First-principles data

At the transition-state theory on optB88-vdW//r2SCAN+rVV10 (no better than guessing on published processes) level, the initial uptake of RuO4 after the inhibitor methanethiol (100 Pa; a layer with a one-molecule gap in each cell wherever it stays) on uncovered Cu(111) compared with a SiOCH surrogate, methylated amorphous SiO2 carrying 2.8 Si-bound CH3 and 1.4 OH per nm² (under 10 Pa of precursor) (remark: r2SCAN+rVV10 missed its lab check on sticking probabilities; first steps on ideal surfaces, not a film's selectivity; one patch of a glass that a learned potential made; the slab may have a lower form; this approach missed its lab check on selectivity) shows a decadic logarithm of the uptake rate ratio r(Cu(111))/r(SiOCH) at 150 °C of 12.0.